First-principles data

the reactant complex of the gas-phase abstraction Al(N(CH3)2)3 + Br → Al(CH3NCH2)(N(CH3)2)2 + HBr, doublet by PW6B95-D3(BJ)//ωB97X-D3(BJ) (remark: not checked against measurements) => H − H(separated reactants) at 298 K -213.4 kJ mol⁻¹
product complex of the gas-phase ligand exchange Cu(dmap)2 + Zn(C2H5)2 → Cu(C2H5)(dmap) + Zn(C2H5)(dmap), doublet; dmap: 1-dimethylamino-2-propoxide by ωB97M-V//ωB97X-D3(BJ) (remark: not checked against measurements) => H − H(separated reactants) at 298 K -120.2 kJ mol⁻¹
product complex of the gas-phase silylation Cu(dmap)2 + Si2H6 → Cu(SiH3)(dmap) + SiH3OCH(CH2N(CH3)2)(CH3), doublet; dmap: 1-dimethylamino-2-propoxide by PW6B95-D3(BJ)//ωB97X-D3(BJ) (remark: not checked against measurements) => H − H(separated reactants) at 298 K -69.4 kJ mol⁻¹
the reactant complex of the gas-phase protolysis MoO(CH3O)Cl3 + CH3OH → MoO(CH3O)2Cl2 + HCl, singlet by PW6B95-D3(BJ)//ωB97X-D3(BJ) (remark: not checked against measurements) => H − H(separated reactants) at 298 K -62.1 kJ mol⁻¹
an intermediate of the gas-phase oxidative addition RhCp + PH3 → RhH(PH2)Cp, triplet, with both the old and the new bonds by PW6B95-D3(BJ)//ωB97X-D3(BJ) (remark: not checked against measurements) => H − H(separated reactants) at 298 K -111.6 kJ mol⁻¹
reactant complex of the gas-phase oxidative addition Ru(cod)(CO)2 + SiH2Cl2 → RuH(SiHCl2)(cod)(CO)2, singlet; cod: 1,5-cyclooctadiene by r²SCAN-D4//ωB97X-D3(BJ) (remark: not checked against measurements) => H − H(separated reactants) at 298 K -25.4 kJ mol⁻¹
pre-reactive complex for the protonolysis reaction Ir(NH₂)F₅ + NH₃ → Ir(NH₂)₂F₄ + HF in the gas phase, quartet spin state by ωB97M-V//ωB97X-D3(BJ) (remark: not checked against measurements; strong spin-orbit coupling is left out) => H − H(separated reactants) at 298 K -51.4 kJ mol⁻¹
the reactant complex of the gas-phase protolysis PtF6 + HN(CH3)2 → Pt(N(CH3)2)F5 + HF, triplet by r²SCAN-D4//ωB97X-D3(BJ) (remark: not checked against measurements; strong spin-orbit coupling is left out) => H − H(separated reactants) at 298 K -227.8 kJ mol⁻¹
reactant complex (RC) for the ligand-exchange reaction InHF₂ + AlH₃ → InH₂F + AlH₂F in the gas phase, singlet state by PBE0-D3(BJ)//ωB97X-D3(BJ) (remark: not checked against measurements) => H − H(separated reactants) at 298 K -75.8 kJ mol⁻¹
product-side complex of the gas-phase silylation V(N(CH₃)₂)4 + SiH₄ = V(N(CH₃)₂)3(SiH₃) + HN(CH₃)₂, total electron spin 1/2 by r²SCAN-D4//ωB97X-D3(BJ) (remark: not checked against measurements) => H − H(separated reactants) at 298 K 59.6 kJ mol⁻¹
pre-reactive complex for the protonolysis reaction Al(CH₃)₂(OH) + H₂O → Al(CH₃)(OH)₂ + CH₄ in the gas phase, singlet state by PW6B95-D3(BJ)//ωB97X-D3(BJ) (remark: not checked against measurements) => H − H(separated reactants) at 298 K -70.5 kJ mol⁻¹
the product complex of the gas-phase protolysis Rh(cod)Cp + HBr → Rh(cod)Br + CpH, singlet; cod: 1,5-cyclooctadiene by PW6B95-D3(BJ)//ωB97X-D3(BJ) (remark: not checked against measurements) => H − H(separated reactants) at 298 K -21.4 kJ mol⁻¹
product complex of the gas-phase ligand exchange Pt(CH3)2(cod) + SiCl4 → Pt(CH3)(cod)Cl + SiCl3CH3, singlet; cod: 1,5-cyclooctadiene by r²SCAN-D4//ωB97X-D3(BJ) (remark: not checked against measurements) => H − H(separated reactants) at 298 K -78.2 kJ mol⁻¹
product complex of the gas-phase ligand exchange Rh(CH2CHCH2)3 + Al(N(CH3)2)3 → Rh(CH2CHCH2)2(N(CH3)2) + Al(CH2CHCH2)(N(CH3)2)2, singlet state by r²SCAN-D4//ωB97X-D3(BJ) (remark: not checked against measurements) => H − H(separated reactants) at 298 K -69.6 kJ mol⁻¹